When a 2D sheet of titanium tin selenide (TiSn2Se6) (C2/m, No. 12) (2 layers) is calculated with r2SCAN+D3(BJ), the electron affinity is 5.7 eV.